Computed values

According to DFT (LDA), tetragonal SnSe₃ [P4/mmm] (remark: without LO-TO splitting) has a top optical phonon of 181 cm-1.
At the hybrid DFT (HSE06) level, orthorhombic VRb₂Cl₃F [Immm] (remark: not the ground state; without LO-TO splitting) shows a top optical phonon of 340 cm-1.
At the DFT (PBEsol) level, Na2ThPbSeS3 [Pm] (remark: without LO-TO splitting) shows a top optical phonon of 273 cm-1.
According to PET-OMat-S (machine-learned potential), Nb4AsP3 [C2] (-1.5% biaxial strain in the (001) plane) (remark: without LO-TO splitting) has a top optical phonon of 401 cm-1.
At the DFT (r2SCAN) level, B2 AlCo [Pm3̄m] (remark: without LO-TO splitting) shows a top optical phonon of 348 cm-1.
At the DFT (r2SCAN) level, tetragonal Pd₃Co [P4/mmm] (remark: without LO-TO splitting) shows a top optical phonon of 242 cm-1.
At the DFT (r2SCAN) level, monoclinic NbTaMg₄N₆ [Cm] ((100) biaxial strain, ε = +2.4%) (remark: without LO-TO splitting) shows a top optical phonon of 841 cm-1.
According to DFT (PBEsol), orthorhombic ordered Sn₀.₁₂₅Si₀.₈₇₅ [Amm2] (+0.75% strain applied along the [001] axis) (remark: without LO-TO splitting) has a top optical phonon of 483 cm-1.